Task: estimate the r2SCAN result for the (103) surface of W5Mn4Ru (P4/mmm).
Answer: vacuum work function 4.33 eV

Task: estimate the r2SCAN result for the (111) facet of ScNi3 (Pm-3m).
Answer: vacuum work function 4.13 eV

Q: What does r2SCAN give for the (10-12) facet of MnCo3Ge2 (P-3m1)?
A: The vacuum work function is 4.64 eV.

Q: What does r2SCAN give for the (101) surface of MoSi2-type Ti2Zn (I4/mmm)?
A: The vacuum work function is 3.42 eV.

Task: estimate the r2SCAN result for the (103) facet of ScRh2Si2 (I4/mmm).
Answer: vacuum work function 4.50 eV

Task: estimate the r2SCAN result for the (11-20) facet of NiAs-type platinum monobismuthide.
Answer: vacuum work function 4.37 eV

Task: estimate the r2SCAN result for the (001) facet of Ti6AuGa5 (Immm).
Answer: vacuum work function 4.07 eV

Q: What does r2SCAN give for the (10-1) facet of Hf6N5 (C2/m)?
A: The vacuum work function is 2.70 eV.

In the lab, TaAl3 (phase not stated) shows a work function of 3 eV (1500 K, approximate).
Q: What does r2SCAN give for the (101) facet of D022 tantalum trialuminide?
A: The vacuum work function is 4.39 eV.

Task: estimate the r2SCAN result for the (013) facet of Ca2PtSi2 (Immm).
Answer: vacuum work function 3.46 eV

Task: estimate the r2SCAN result for the (001) facet of Gd2PtGe2 (C2/m).
Answer: vacuum work function 3.39 eV

Task: estimate the r2SCAN result for the (021) facet of Fe2Ir (Cmcm).
Answer: vacuum work function 3.96 eV